Calculated properties

compound & functional & result \\
\hline
CFO/Mo(110) & rev-vdW-DF2 & net charge of the adsorbed species by Bader analysis -1.16 e; adsorbate-induced work function change, one adsorbate per 1.12 nm² 0.15 eV; highest harmonic vibrational frequency of the adsorbate 1023 cm-1 \\
Ti(NH)I4 adsorbed on N/Ti-terminated TiN(100) & rev-vdW-DF2 & net charge of the adsorbed species by Bader analysis -1.20 e; adsorbate-induced work function change, one adsorbate per 1.07 nm² 2.22 eV; highest harmonic vibrational frequency of the adsorbate 3416 cm-1 \\